Simulation summary

3C-SiC (F-43m) containing 1.8×10²¹ cm⁻³ of substitutional Te_C (3.7% of the C sublattice), periodic charge-neutral doping, pristine r2SCAN lattice constants, SOC not included by LAK on r2SCAN geometries (remark: not checked against measurements; its carriers just fill a band of the ordered array, and might be free in a random alloy) -> theoretical minimum filled-to-empty band gap E_gap of the doped material across the Brillouin-zone sampling points 0.000 eV
4H-SiC (P63mc) doped with tin to 1.3×10²¹ cm⁻³ (2.78% of the carbon sites), periodic supercell, dopant charge state q = 0, h site next to 4 Si, undoped r2SCAN cell parameters, site point group 3m, SOC not included by TASK on r2SCAN geometries (remark: not checked against measurements; another form is close in energy, and other methods may prefer it) -> theoretical minimum filled-to-empty band gap E_gap of the doped material across the Brillouin-zone sampling points 1.385 eV
β-Ga2O3 (C2/m) with Ti on 8.33% of the Ga sites (3.2×10²¹ cm⁻³), periodic array of neutral dopants, site beside 6 O, at the undoped r2SCAN lattice, no spin-orbit coupling by HSE06 on r2SCAN geometries (remark: not checked against measurements; other states lie between the host-like edges) -> theoretical minimum filled-to-empty band gap E_gap of the doped material across the Brillouin-zone sampling points 1.380 eV
4H-SiC (P63mc) doped with germanium to 3.0×10²¹ cm⁻³ (6.25% of the carbon sites), periodic supercell, dopant charge state q = 0, h site next to 4 Si, undoped r2SCAN cell parameters, site point group 3m, SOC not included by TASK on r2SCAN geometries (remark: not checked against measurements; another form is close in energy, and other methods may prefer it) -> theoretical minimum filled-to-empty band gap E_gap of the doped material across the Brillouin-zone sampling points 0.800 eV